1. 180° polarization domain wall on (21-30) in wurtzite-structure ZnO, an IDB* broken by a kink at every 2.5 cells, which steps forward by shifting these kinks along: r²SCAN+rVV10 (remark: not checked against measurements; small changes of the gap are unreliable) computed band gap (of a single domain, on the supercell's k-mesh) 1.21 eV, computed band gap (with the walls, on the supercell's k-mesh) 1.21 eV, valence band edge relative to a single domain's 0.03 eV, conduction band edge relative to a single domain's 0.03 eV
2. polar orthorhombic Hf0.5Zr0.5O2 (space group Pca2₁), (001) layer under equibiaxial strain of -3%, one Hf16Zr16O64 special quasi-random cell, domain-wall-free switching through Pbcm with oxygen displaced across the cation layers: HSE06 on r²SCAN+rVV10 geometries computed band gap (at the transition state) 5.49 eV
3. Ti-doped monoclinic HfO2 (P21/c) with 12.5% of cation sites substituted, in-plane lattice fixed to the polar phase's (111) plane at +2% biaxial strain, most stable orientation of this phase, one Hf28Ti4O64 special quasirandom structure: HSE06 on r²SCAN+rVV10 geometries (remark: not checked against measurements) computed band gap (counting any defect levels) 4.77 eV
4. t-phase HfO2 (P42/nmc) with 3.12% Ca (cation-site basis) and 1.56% compensating O vacancies (O-site basis), in-plane lattice fixed to the polar phase's (111) plane at 0% biaxial strain, most stable orientation of this phase, one Hf31CaO63 special quasirandom structure: DFT (PBEsol) (remark: not checked against measurements; the tetragonal cell is distorted, and is tetragonal only on average) computed band gap (counting any defect levels) 4.13 eV
5. monoclinic (P21/c) HfO2 with Gd on 3.12% of the cation sites, Sc on 3.12% of the cation sites and compensating vacancies on 1.56% of the O sites, stress-free, one quasi-random Hf30GdScO63 cell: HSE06 on r²SCAN+rVV10 geometries (remark: not checked against measurements; 4f levels left out) computed band gap (counting any defect levels) 5.26 eV
6. HfO2 in the monoclinic P21/c phase with Si on 6.25% of cation sites, the dopants occupying adjacent cation planes in turn, planes perpendicular to the polar-phase b axis, Hf30Si2O64 periodic cell, no epitaxial constraint, relaxed lattice: HSE06 on r²SCAN+rVV10 geometries (remark: not checked against measurements) computed band gap (counting any defect levels) 5.83 eV
7. rs-AlN with 4.17 cation% Mg and 4.17 cation% Sn, stress-free, Al44Mg2Sn2N48 SQS supercell, one configuration: DFT (PBEsol) (remark: the same calculation in HSE06 missed its lab check) computed band gap (counting any defect levels) 3.45 eV
8. Sn-doped polar orthorhombic ZrO2 (Pca2₁) with Sn on 18.8% of cation sites, unstressed, one Zr26Sn6O64 SQS, uniform polarization inversion, SA-type oxygen displacement across the cation planes, Pbcm structure on the path: HSE06 on r²SCAN+rVV10 geometries computed band gap (at the transition state) 4.90 eV
9. polar orthorhombic (Pca21) HfO2 with V on 3.12% of the cation sites and N on 1.56% of the anion sites, stress-free, one quasi-random Hf31VO63N cell, uniform polarization reversal with oxygen crossing the cation planes, through Pbcm: HSE06 on r²SCAN+rVV10 geometries computed band gap (at the transition state) 3.81 eV
10. wurtzite Al0.75Sc0.25N:Zn (18.8% of cation sites) with compensating N vacancies (6.25% of N sites), stress-free, Al27Sc12Zn9N45 SQS supercell, one configuration: r²SCAN+rVV10 (remark: the same calculation in HSE06 missed its lab check) computed band gap (counting any defect levels) 1.44 eV
11. monoclinic (P21/c) ZrO2 with Se on 6.25% of the anion sites, Zr32O60Se4 periodic cell, no epitaxial constraint, relaxed lattice: HSE06 hybrid DFT (remark: not checked against measurements) computed band gap (counting any defect levels) 2.75 eV
12. layered hexagonal (held flat) AlN with Sc on 27.1% of the cation sites, stress-free, one quasi-random Al35Sc13N48 cell: r2SCAN meta-GGA (remark: the same calculation in HSE06 missed its lab check) computed band gap (counting any defect levels) 2.21 eV
13. h-BN-like Al0.83Sc0.17N with 16.7% In substitution on the cation sublattice, layers constrained to be planar, stress-free, Al32Sc8In8N48 SQS supercell, one configuration: DFT-LDA (remark: the same calculation in HSE06 missed its lab check) computed band gap (counting any defect levels) 2.19 eV
14. polar orthorhombic Hf0.5Zr0.5O2 (space group 29) with cation-site Sc at 12.5% and compensating O vacancies on 3.12% of the O sublattice, (001) film, in-plane biaxial strain +2%, a single quasi-random Hf14Zr14Sc4O62 configuration: HSE06 on r²SCAN+rVV10 geometries (remark: not checked against measurements) computed band gap (counting any defect levels) 5.17 eV
15. 12.5 cat.% Y + 6.25 cat.% Ge co-doped tetragonal ZrO2 (P42/nmc) with compensating O vacancies on 3.12% of O sites, stress-free, Zr26Y4Ge2O62 SQS supercell, one configuration: HSE06 hybrid DFT (remark: not checked against measurements; the tetragonal cell is distorted, and is tetragonal only on average) computed band gap (counting any defect levels) 5.62 eV
16. wurtzite GaN with Be on 12.5% of the cation sites and Hf on 12.5% of the cation sites, stress-free, one quasi-random Ga36Be6Hf6N48 cell: HSE06 hybrid DFT (remark: this method missed its lab check) computed band gap (counting any defect levels) 3.16 eV